| compound | case | method | remark | result |
|---|---|---|---|---|
| Ti-N cleavage by aqueous H$_2$PO$_4$⁻ etchant on surface-oxidized Ti nitride (surface cluster model Ti(OH)$_3$-NHTi(OH)$_3$) | 3 extra explicit H2O, [etchant] = 1 M, incoming ligand coordinates to the metal first | ωB97M-V/C-PCM//B3LYP-D4 | this method missed its lab check; the change with temperature is unreliable; a lower path may exist; another path, with a much lower barrier, may be taken instead; the metal has fewer neighbors than in many solids, so may react far more easily than its film; the metal may hold too few waters; ωB97M-V's barriers on metals are below measured ones; forms with a further bridge, which can be much lower, were left out | log10 of the Eyring rate per bond in s⁻¹ (80 °C, 1 mol/L of etchant) 7.1; log10 of the Eyring rate per bond in s⁻¹ (160 °C, 1 mol/L of etchant) 8.4 |
| the aqueous oxidation of the Si-H bond of Si(SiH3)(OH)2-H (a cluster model of silicon) by peracetic acid with HF | 3 further explicit waters, etchant at 1 mol/L, its parts already together, multistep oxidation | r²SCAN-D4/SMD//B3LYP-D4 | this method missed its lab check; the change with temperature is unreliable | log10 of the Eyring rate per bond in s⁻¹ (80 °C, 1 mol/L of preassociated etchant) 4.0 |
| W–O bond cleavage in WO$_2$(OH)-OWO$_2$OH (a cluster model of WO$_3$) by H$_3$PO$_4$ in aqueous solution | 1 further explicit water, [etchant] = 1 M, path with the metal binding the incoming group first | LC-ωPBE-D3(BJ)/SMD//B3LYP-D4 | this method missed its lab check; the change with temperature is unreliable; the metal has fewer neighbors than in many solids, so may react far more easily than its film; the metal may hold too few waters; ωB97M-V's barriers on metals are below measured ones; forms with a further bridge, which can be much lower, were left out | log10 of the Eyring rate per bond in s⁻¹ (80 °C, 1 mol/L of etchant) 7.2; log10 of the Eyring rate per bond in s⁻¹ (160 °C, 1 mol/L of etchant) 8.4 |
| aqueous oxidation of the Si-Ge bond of Si(OH)2-Ge on an edge of a ten-atom cage cut from silicon and capped with H, as on a (100) face, with Si elsewhere (a cluster model of SiGe) by peracetic acid | 3 extra explicit H2O, [etchant] = 1 M, multistep oxidation pathway | PBE0-D3(BJ)/SMD//B3LYP-D4 | this method missed its lab check; the change with temperature is unreliable; ωB97M-V's barriers for Ge and SiGe are far above those from measured etch rates | log10 of the Eyring rate per bond in s⁻¹ (80 °C, 1 mol/L of etchant) 1.5 |
| Si–N bond cleavage in Si(OH)$_3$-N(CH$_3$)SiH$_3$ (a cluster model of SiCN) by F⁻ in aqueous solution | 3 additional explicit H₂O, etchant at 1 mol L⁻¹, associative reaction path | ωB97M-V/C-PCM//B3LYP-D4 | this method missed its lab check; the change with temperature is unreliable; ωB97M-V's Si-N barriers are far below those from measured etch rates | log10 of the Eyring rate per bond in s⁻¹ (80 °C, 1 mol/L of etchant) 2.6 |
| Si–C bond scission in Si(OH)F$_2$–CH$_3$ (low-k SiCOH cluster model) by HF together with H$_3$O⁺ in water | explicit solvation by 3 extra waters, 1 molar etchant in preassociated form, associative channel | DLPNO-CCSD(T)/CBS//B3LYP-D4 plus ωB97M-V/SMD solvation | this method missed its lab check; the change with temperature is unreliable | log10 of the Eyring rate per bond in s⁻¹ (80 °C, 1 mol/L of preassociated etchant) -11.6 |
| Si–O bond cleavage in SiF$_3$-OSiH$_3$ (a cluster model of SiO$_2$) by HF in aqueous solution | no additional explicit H2O molecules, 1 mol/L etchant, associative route | DLPNO-CCSD(T)/CBS//B3LYP-D4 plus ωB97M-V/SMD solvation | this method missed its lab check; the change with temperature is unreliable | log10 of the Eyring rate per bond in s⁻¹ (80 °C, 1 mol/L of etchant) -5.0 |
| the aqueous cleavage of the Al-O bond of AlF2(H2O)-OAl(OH)2(H2O) (a cluster model of Al2O3) by H2O2 (keeping its O-O bond) | 3 further explicit waters, etchant at 1 mol/L, a path on which the metal first binds the new group | ωB97M-V/C-PCM//B3LYP-D4 | this method missed its lab check; the change with temperature is unreliable; the metal has fewer neighbors than in many solids, so may react far more easily than its film; the metal may hold too few waters; ωB97M-V's barriers on metals are below measured ones; forms with a further bridge, which can be much lower, were left out | log10 of the Eyring rate per bond in s⁻¹ (80 °C, 1 mol/L of etchant) 4.0 |
| HF$_2$⁻-mediated scission of the B–N bond in B(NH$_2$)$_2$–NHB(NH$_2$)$_2$ in water (boron nitride cluster model) | 3 additional explicit H₂O, etchant at 1 mol L⁻¹, associative reaction path | LC-ωPBE-D3(BJ)/SMD//B3LYP-D4 | this method missed its lab check; the change with temperature is unreliable | log10 of the Eyring rate per bond in s⁻¹ (80 °C, 1 mol/L of etchant) 1.9 |
| H$_3$O⁺-mediated hydrolytic rupture of the Zr–N bond of the oxidized zirconium nitride surface model Zr(OH)$_3$-NH$_2$ in aqueous acid | reactants plus 3 explicit H2O, etchant conc. 1 M, hydrolysis route | r²SCAN-D4/SMD//B3LYP-D4 | this method missed its lab check; the change with temperature is unreliable; the metal has fewer neighbors than in many solids, so may react far more easily than its film; the metal may hold too few waters; ωB97M-V's barriers on metals are below measured ones | log10 of the Eyring rate per bond in s⁻¹ (80 °C, 1 mol/L of etchant) 5.4; log10 of the Eyring rate per bond in s⁻¹ (160 °C, 1 mol/L of etchant) 6.7 |
| aqueous cleavage of the Si-Si bond of SiH(OSiH3)2-SiH3 (a cluster model of silicon's native oxide) by F⁻ with NH4⁺ | explicit solvation by 3 extra waters, 1 molar etchant in preassociated form, associative channel | PBE0-D3(BJ)/SMD//B3LYP-D4 | this method missed its lab check; the change with temperature is unreliable; B3LYP-D4 and ωB97M-V disagree, so the saddle may be misplaced | log10 of the Eyring rate per bond in s⁻¹ (80 °C, 1 mol/L of preassociated etchant) 2.1 |
| reaction of HF with AlCl₂(H₂O)–AsH₂ (model compound for AlAs) that cleaves the Al–As linkage in aqueous solution | 3 further explicit waters, etchant at 1 mol/L, direct path with no adduct | PBE0-D3(BJ)/SMD//B3LYP-D4 | this method missed its lab check; the change with temperature is unreliable; the metal has fewer neighbors than in many solids, so may react far more easily than its film; the metal may hold too few waters; ωB97M-V's barriers on metals are below measured ones | log10 of the Eyring rate per bond in s⁻¹ (80 °C, 1 mol/L of etchant) 4.2 |
| aqueous cleavage of the Hf-N bond of Hf(NH2)3-NHHf(NH2)3 (a cluster model of a nitrogen-rich nitride of Hf) by H2O2 (keeping its O-O bond) | 3 extra explicit H2O, [etchant] = 1 M, incoming ligand coordinates to the metal first | LC-ωPBE-D3(BJ)/SMD//B3LYP-D4 | this method missed its lab check; rough, as its top isn't a saddle; the metal has fewer neighbors than in many solids, so may react far more easily than its film; the metal may hold too few waters; ωB97M-V's barriers on metals are below measured ones; forms with a further bridge, which can be much lower, were left out | log10 of the Eyring rate per bond in s⁻¹ (25 °C, 1 mol/L of etchant) 2.9 |
| oxidative attack of aqueous HO$_2$⁻ on the Si–Ge bond of the SiH$_2$(GeH$_3$)–GeH$_3$ cluster model of SiGe | 2 extra explicit H2O, [etchant] = 1 M, multistep oxidation pathway | PBE0-D3(BJ)/SMD//B3LYP-D4 | this method missed its lab check; the change with temperature is unreliable; ωB97M-V's barriers for Ge and SiGe are far above those from measured etch rates | log10 of the Eyring rate per bond in s⁻¹ (80 °C, 1 mol/L of etchant) 4.5 |
| Si-H bond oxidation by HOCl in aqueous solution (Si cluster model Si(SiH$_3$)$_3$-H) | 3 additional explicit water molecules, 1 M etchant, single-step oxidation | ωB97M-V/SMD//B3LYP-D4 | this method missed its lab check; only the oxidant's O transfer was searched, and its Cl transfer may be much faster | log10 of the Eyring rate per bond in s⁻¹ (25 °C, 1 mol/L of etchant) -12.1; log10 of the second-order Eyring rate constant per bond in L mol⁻¹ s⁻¹ (25 °C, dilute limit) -12.1 |
| hydrolytic cleavage of the tungsten–oxygen bond of the WO$_3$ model compound WO$_2$(OH)-OWO$_2$OH by H$_3$O⁺ in aqueous acid | no further explicit waters, etchant at 1 mol/L, hydrolysis | LC-ωPBE-D3(BJ)/SMD//B3LYP-D4 | this method missed its lab check; the change with temperature is unreliable; rough, as its top isn't a saddle; the metal has fewer neighbors than in many solids, so may react far more easily than its film; the metal may hold too few waters; with so few waters the barrier may be far off; ωB97M-V's barriers on metals are below measured ones; forms with a further bridge, which can be much lower, were left out | log10 of the Eyring rate per bond in s⁻¹ (80 °C, 1 mol/L of etchant) 7.6; log10 of the Eyring rate per bond in s⁻¹ (160 °C, 1 mol/L of etchant) 8.0 |